Computed values

Crystal  Case  Theory  Shortest Lu-H distance [Å]
gaseous LuH3⁺  doublet, rearranged, cation of: lutetium trihydride  ωB97X-D3(BJ)  1.839